[r2SCAN+rVV10] CH3LiO3 (space group Pna21): avg. Bader charge (Li) = 0.90 e, avg. Bader charge (H) = 0.44 e, avg. Bader charge (C) = 1.73 e, avg. Bader charge (O) = -1.32 e
[r2SCAN meta-GGA] TaInF6 (space group P1): avg. Bader charge (In) = 1.00 e, avg. Bader charge (Ta) = 3.28 e, avg. Bader charge (F) = -0.71 e
[r2SCAN meta-GGA] Zn4CuPt3Sr2 (space group P-4m2): avg. Bader charge (Sr) = 1.43 e, avg. Bader charge (Pt) = -1.26 e, avg. Bader charge (Cu) = -0.14 e, avg. Bader charge (Zn) = 0.27 e
[r2SCAN meta-GGA] Au2MgCa (space group R-3m): avg. Bader charge (Ca) = 1.43 e, avg. Bader charge (Mg) = 1.53 e, avg. Bader charge (Au) = -1.48 e
[r2SCAN meta-GGA] Gd (space group Cmme): avg. Bader charge (Gd) = 0.00 e
[r2SCAN meta-GGA] ScPbO2F (space group P4mm): avg. Bader charge (Pb) = 1.36 e, avg. Bader charge (Sc) = 2.13 e, avg. Bader charge (O) = -1.33 e, avg. Bader charge (F) = -0.83 e
[r2SCAN meta-GGA] GaMnHf2 (space group P4/mmm): avg. Bader charge (Hf) = 1.15 e, avg. Bader charge (Mn) = -1.13 e, avg. Bader charge (Ga) = -1.17 e
[r2SCAN+rVV10] Pd2BiTe2 (space group P6_3/mmc): avg. Bader charge (Bi) = 0.59 e, avg. Bader charge (Pd) = -0.31 e, avg. Bader charge (Te) = 0.02 e
[r2SCAN+U] SrMnF5 (space group C2/c): avg. Bader charge (Sr) = 1.76 e, avg. Bader charge (Mn) = 2.03 e, avg. Bader charge (F) = -0.76 e
[r2SCAN+rVV10] Bi4Po3S3 (space group R3m): avg. Bader charge (Bi) = 0.94 e, avg. Bader charge (Po) = -0.29 e, avg. Bader charge (S) = -0.96 e
[r2SCAN+U+rVV10] VMn2O9 (space group P2_1): avg. Bader charge (Mn) = 2.09 e, avg. Bader charge (V) = 2.32 e, avg. Bader charge (O) = -0.72 e
[r2SCAN meta-GGA] PdCr3B3 (space group Cmcm): avg. Bader charge (Cr) = 0.94 e, avg. Bader charge (Pd) = -0.73 e, avg. Bader charge (B) = -0.69 e
[r2SCAN+rVV10] TlMgP (space group R-3m): avg. Bader charge (Mg) = 1.61 e, avg. Bader charge (Tl) = 0.35 e, avg. Bader charge (P) = -1.96 e
[r2SCAN meta-GGA] Mg3In3Sn2 (space group Pmmm): avg. Bader charge (Mg) = 1.44 e, avg. Bader charge (In) = -0.62 e, avg. Bader charge (Sn) = -1.22 e
[r2SCAN+rVV10] C32H36N8O2Tl2 (space group P-1): avg. Bader charge (Tl) = 1.12 e, avg. Bader charge (C) = 0.04 e, avg. Bader charge (O) = -1.20 e, avg. Bader charge (N) = -0.48 e, avg. Bader charge (H) = 0.07 e
[r2SCAN meta-GGA] GaIr2CaSi (space group P4/nmm): avg. Bader charge (Ca) = 1.44 e, avg. Bader charge (Ir) = -1.62 e, avg. Bader charge (Ga) = 0.49 e, avg. Bader charge (Si) = 1.31 e
[r2SCAN meta-GGA] Ni2Ca2Si (space group Fdd2): avg. Bader charge (Ca) = 1.30 e, avg. Bader charge (Ni) = -0.97 e, avg. Bader charge (Si) = -0.66 e
[r2SCAN+rVV10] C12H11BrO4S (space group P-1): avg. Bader charge (C) = 0.21 e, avg. Bader charge (H) = 0.10 e, avg. Bader charge (O) = -1.22 e, avg. Bader charge (S) = 1.38 e, avg. Bader charge (Br) = -0.11 e
[r2SCAN meta-GGA] Rb2USi4O12 (space group P-1): avg. Bader charge (Rb) = 0.90 e, avg. Bader charge (U) = 3.08 e, avg. Bader charge (Si) = 3.34 e, avg. Bader charge (O) = -1.52 e
[r2SCAN meta-GGA] In6Mg7 (space group R-3m): avg. Bader charge (Mg) = 1.27 e, avg. Bader charge (In) = -1.07 e
[r2SCAN meta-GGA] Sn2RhSc6 (space group P-62m): avg. Bader charge (Sc) = 1.33 e, avg. Bader charge (Rh) = -3.44 e, avg. Bader charge (Sn) = -2.27 e
[r2SCAN meta-GGA] CoFe3Y2Si4 (space group P-4m2): avg. Bader charge (Y) = 1.71 e, avg. Bader charge (Fe) = -0.16 e, avg. Bader charge (Co) = -0.69 e, avg. Bader charge (Si) = -0.56 e
[r2SCAN+rVV10] NiCu2GeTe4 (space group I-42m): avg. Bader charge (Cu) = 0.18 e, avg. Bader charge (Ni) = 0.13 e, avg. Bader charge (Ge) = 0.38 e, avg. Bader charge (Te) = -0.22 e
[r2SCAN meta-GGA] TiMnKS3 (space group P-1): avg. Bader charge (K) = 0.84 e, avg. Bader charge (Mn) = 1.07 e, avg. Bader charge (Ti) = 1.70 e, avg. Bader charge (S) = -1.20 e
[r2SCAN meta-GGA] YCrB4 (space group Pbam): avg. Bader charge (Y) = 1.76 e, avg. Bader charge (Cr) = 0.89 e, avg. Bader charge (B) = -0.66 e
[r2SCAN+rVV10] Y5GaBi2 (space group Pnma): avg. Bader charge (Y) = 1.29 e, avg. Bader charge (Ga) = -2.49 e, avg. Bader charge (Bi) = -1.98 e
[r2SCAN+rVV10] BiF3 (space group Imm2): avg. Bader charge (Bi) = 2.28 e, avg. Bader charge (F) = -0.76 e
[r2SCAN meta-GGA] Ni12WGe3 (space group P4/mmm): avg. Bader charge (W) = 0.85 e, avg. Bader charge (Ni) = -0.11 e, avg. Bader charge (Ge) = 0.18 e
[r2SCAN meta-GGA] BiPd15Fe4 (space group P4/mmm): avg. Bader charge (Fe) = 0.85 e, avg. Bader charge (Pd) = -0.27 e, avg. Bader charge (Bi) = 0.68 e
[r2SCAN meta-GGA] Ga3Cs2 (space group I4/mmm): avg. Bader charge (Cs) = 0.65 e, avg. Bader charge (Ga) = -0.43 e
[r2SCAN+rVV10] C15H21BrO2 (space group P21): avg. Bader charge (C) = 0.06 e, avg. Bader charge (H) = 0.07 e, avg. Bader charge (O) = -1.17 e, avg. Bader charge (Br) = -0.10 e
[r2SCAN meta-GGA] Rh3NbTa2 (space group P4/mmm): avg. Bader charge (Ta) = 1.09 e, avg. Bader charge (Nb) = 1.02 e, avg. Bader charge (Rh) = -1.07 e